Computed values

We ran transition-state theory on optB88-vdW//r²SCAN+rVV10 on tricarbonyl(cycloheptatriene)molybdenum adsorbed on a full inhibitor layer of 3-hexyne (bound by hexyne → C6H9* + ½ H2; 3.3 per nm²) on clean (110) facet of Mo (supercell area of 1.54 nm²) (remark: not checked against measurements; with estimated vibrations) and found that its molecular desorption activation energy from the local Arrhenius slope at 250 °C is 0.70 eV, its common logarithm of k_des in s⁻¹ for the molecularly adsorbed species leaving intact at 150 °C is 9.6, its common logarithm of k_des in s⁻¹ for the molecularly adsorbed species leaving intact at 250 °C is 11.2 and its common logarithm of k_des in s⁻¹ for the molecularly adsorbed species leaving intact at 350 °C is 12.3.
We ran transition-state theory on rev-vdW-DF2//r²SCAN+rVV10 on methoxo(methyl)bis(methylcyclopentadienyl)hafnium adsorbed on bare a-Al2O3 (supercell area of 1.11 nm²) (remark: this method missed its lab check on desorption; one patch of a glass that a learned potential made; the adsorbed molecule has a nearly broken bond) and found that its molecular desorption activation energy from the local Arrhenius slope at 250 °C is 2.35 eV, its common logarithm of k_des in s⁻¹ for the molecularly adsorbed species leaving intact at 150 °C is -7.2, its common logarithm of k_des in s⁻¹ for the molecularly adsorbed species leaving intact at 250 °C is -1.8, its common logarithm of k_des in s⁻¹ for the molecularly adsorbed species leaving intact at 350 °C is 1.8 and its common logarithm of k_des in s⁻¹ for the molecularly adsorbed species leaving intact at 450 °C is 4.4.
When SiH3Cl adsorbed on dried amorphous SiO2 with 1.4 × 10¹⁴ free OH/cm² and strained, exposed surface Si (supercell area of 1.45 nm²) is calculated with transition-state theory on optB88-vdW//r²SCAN+rVV10 (remark: not checked against measurements; one patch of a glass that a learned potential made; the slab has a lower form), the molecular desorption activation energy from the local Arrhenius slope at 250 °C is 0.44 eV, the common logarithm of k_des in s⁻¹ for the molecularly adsorbed species leaving intact at 150 °C is 10.5, the common logarithm of k_des in s⁻¹ for the molecularly adsorbed species leaving intact at 250 °C is 11.5, the common logarithm of k_des in s⁻¹ for the molecularly adsorbed species leaving intact at 350 °C is 12.1 and the common logarithm of k_des in s⁻¹ for the molecularly adsorbed species leaving intact at 450 °C is 12.6.
We ran transition-state theory on ωB97M-V//r²SCAN+rVV10 on bis(cyclopentadienyl)dimethylhafnium adsorbed on a full inhibitor layer of trimethoxy(propyl)silane (bound by Si(nPr)(OMe)3 + H* → SiC5H13O2* + CH4O; 2.5 per nm²), less one molecule per cell, on amorphous HfO2 with 6.7 OH per nm² (1.19 nm² cell) (remark: not checked against measurements; one patch of a glass that a learned potential made; with estimated vibrations) and found that its molecular desorption activation energy from the local Arrhenius slope at 250 °C is 1.08 eV, its common logarithm of k_des in s⁻¹ for the molecularly adsorbed species leaving intact at 150 °C is 4.9, its common logarithm of k_des in s⁻¹ for the molecularly adsorbed species leaving intact at 250 °C is 7.4 and its common logarithm of k_des in s⁻¹ for the molecularly adsorbed species leaving intact at 350 °C is 9.1.
When MoO2Cl2 adsorbed on a full inhibitor layer of butanethiol (bound by BuSH + OH* → C4H9S* + H2O; 2.7 per nm²) on amorphous TiO2 surface with an OH density of 4.1 nm⁻² (supercell area of 1.46 nm²) is calculated with transition-state theory on r²SCAN+rVV10 (remark: not checked against measurements; one patch of a glass that a learned potential made; with estimated vibrations), the molecular desorption activation energy from the local Arrhenius slope at 400 °C is 1.30 eV, the log10(ν_des / s⁻¹) for desorption of the intact molecule at 400 °C is 17.9, the common logarithm of k_des in s⁻¹ for the molecularly adsorbed species leaving intact at 250 °C is 5.4, the common logarithm of k_des in s⁻¹ for the molecularly adsorbed species leaving intact at 400 °C is 8.2 and the common logarithm of k_des in s⁻¹ for the molecularly adsorbed species leaving intact at 550 °C is 9.9.
We ran transition-state theory on optB88-vdW//r²SCAN+rVV10 on (2,4-dimethylpentadienyl)(ethylcyclopentadienyl)ruthenium adsorbed on a full inhibitor layer of acetic acid (bound by AcOH + NH2* → C2H3O2* + NH3; 4.3 per nm²), less one molecule per cell, on a-Si3N4 slab terminated by NH2 (4.3 nm⁻²) and NH (4.3 nm⁻²) (supercell area of 1.16 nm²) (remark: not checked against measurements; one patch of a glass that a learned potential made; the slab has a lower form; with estimated vibrations) and found that its molecular desorption activation energy from the local Arrhenius slope at 250 °C is 1.15 eV, its common logarithm of k_des in s⁻¹ for the molecularly adsorbed species leaving intact at 150 °C is 5.2, its common logarithm of k_des in s⁻¹ for the molecularly adsorbed species leaving intact at 250 °C is 7.9 and its common logarithm of k_des in s⁻¹ for the molecularly adsorbed species leaving intact at 350 °C is 9.6.
We ran transition-state theory on optB88-vdW//r²SCAN+rVV10 on MoCl5 adsorbed on a full inhibitor layer of 1,3-diisopropylimidazol-2-ylidene (bound by IiPr → C9H15N2* + ½ H2; 1.3 per nm²) on clean (110) facet of W (supercell area of 1.48 nm²) (remark: not checked against measurements; the inhibitors move aside, over an unknown barrier; with estimated vibrations) and found that its molecular desorption activation energy from the local Arrhenius slope at 400 °C is 5.59 eV, its common logarithm of k_des in s⁻¹ for the molecularly adsorbed species leaving intact at 250 °C is -35.2, its common logarithm of k_des in s⁻¹ for the molecularly adsorbed species leaving intact at 400 °C is -23.2 and its common logarithm of k_des in s⁻¹ for the molecularly adsorbed species leaving intact at 550 °C is -15.6.
When bis(ethylcyclopentadienyl)ruthenium adsorbed on a full inhibitor layer of methoxytrimethylsilane (bound by SiMe3(OMe) → SiC4H11O* + ½ H2; 2.5 per nm²), less one molecule per cell, on clean (0001) facet of Ru (supercell area of 1.57 nm²) is calculated with transition-state theory on rev-vdW-DF2//r²SCAN+rVV10 (remark: not checked against measurements; with estimated vibrations), the molecular desorption activation energy from the local Arrhenius slope at 250 °C is 0.67 eV, the common logarithm of k_des in s⁻¹ for the molecularly adsorbed species leaving intact at 150 °C is 10.2, the common logarithm of k_des in s⁻¹ for the molecularly adsorbed species leaving intact at 250 °C is 11.7 and the common logarithm of k_des in s⁻¹ for the molecularly adsorbed species leaving intact at 350 °C is 12.8.
We ran transition-state theory on r²SCAN+rVV10 on bis(cyclopentadienyl)ruthenium adsorbed on a full inhibitor layer of pyridine (bound by pyridine → C5H4N* + ½ H2; 4.5 per nm²), less one molecule per cell, on TiN(100) (clean surface) (supercell area of 1.78 nm²) (remark: not checked against measurements; with estimated vibrations) and found that its molecular desorption activation energy from the local Arrhenius slope at 250 °C is 0.49 eV, its log10(ν_des / s⁻¹) for desorption of the intact molecule at 250 °C is 16.3, its common logarithm of k_des in s⁻¹ for the molecularly adsorbed species leaving intact at 150 °C is 10.5, its common logarithm of k_des in s⁻¹ for the molecularly adsorbed species leaving intact at 250 °C is 11.6 and its common logarithm of k_des in s⁻¹ for the molecularly adsorbed species leaving intact at 350 °C is 12.4.
We ran transition-state theory on HSE06-D3(BJ)//r²SCAN+rVV10 on bis(ethylcyclopentadienyl)ruthenium adsorbed on a full inhibitor layer of butanal (bound by butanal + H* → C4H9O*; 3.0 per nm²), less one molecule per cell, on hydroxylated monoclinic ZrO2(-111), with 4.5 bridging OH per nm² (1.33 nm² cell) (remark: not checked against measurements; with estimated vibrations) and found that its molecular desorption activation energy from the local Arrhenius slope at 250 °C is 1.20 eV, its common logarithm of k_des in s⁻¹ for the molecularly adsorbed species leaving intact at 150 °C is 4.0, its common logarithm of k_des in s⁻¹ for the molecularly adsorbed species leaving intact at 250 °C is 6.7 and its common logarithm of k_des in s⁻¹ for the molecularly adsorbed species leaving intact at 350 °C is 8.6.
When bis(cyclopentadienyl)cobalt adsorbed on a full inhibitor layer of aniline (bound by aniline → C6H6N* + ½ H2; 5.4 per nm²) on clean (111) facet of Cu (supercell area of 1.48 nm²) is calculated with transition-state theory on r²SCAN+rVV10 (remark: not checked against measurements; with estimated vibrations), the molecular desorption activation energy from the local Arrhenius slope at 250 °C is 0.47 eV, the log10(ν_des / s⁻¹) for desorption of the intact molecule at 250 °C is 16.5, the common logarithm of k_des in s⁻¹ for the molecularly adsorbed species leaving intact at 150 °C is 10.9, the common logarithm of k_des in s⁻¹ for the molecularly adsorbed species leaving intact at 250 °C is 12.0 and the common logarithm of k_des in s⁻¹ for the molecularly adsorbed species leaving intact at 350 °C is 12.7.
We ran transition-state theory on optB88-vdW//r²SCAN+rVV10 on MoCl5 adsorbed on a full inhibitor layer of bis(dimethylamino)dimethylsilane (bound by SiMe2(NMe2)2 + H* → SiC4H12N* + C2H7N; 1.9 per nm²) on disordered RuO2 layer on Ru(0001), with 3.8 OH per nm² (a model of ruthenium's native oxide) (1.57 nm² cell) (remark: not checked against measurements; its electronic state is in doubt; one patch of a glass that a learned potential made; the adsorbed precursor is ionized, so this holds only at about one per cell; with estimated vibrations) and found that its molecular desorption activation energy from the local Arrhenius slope at 400 °C is 0.90 eV, its common logarithm of k_des in s⁻¹ for the molecularly adsorbed species leaving intact at 250 °C is 8.1, its common logarithm of k_des in s⁻¹ for the molecularly adsorbed species leaving intact at 400 °C is 10.1 and its common logarithm of k_des in s⁻¹ for the molecularly adsorbed species leaving intact at 550 °C is 11.3.
When tetrakis(dimethylamido)hafnium adsorbed on a full inhibitor layer of ethanol (bound by EtOH + OH* → C2H5O* + H2O; 4.7 per nm²) on amorphous Ta2O5 surface with an OH density of 4.7 nm⁻² (supercell area of 1.27 nm²) is calculated with transition-state theory on r²SCAN+rVV10 (remark: not checked against measurements; one patch of a glass that a learned potential made; the slab has a lower form; with estimated vibrations), the molecular desorption activation energy from the local Arrhenius slope at 250 °C is 1.15 eV, the log10(ν_des / s⁻¹) for desorption of the intact molecule at 250 °C is 23.7, the common logarithm of k_des in s⁻¹ for the molecularly adsorbed species leaving intact at 150 °C is 10.0 and the common logarithm of k_des in s⁻¹ for the molecularly adsorbed species leaving intact at 250 °C is 12.7.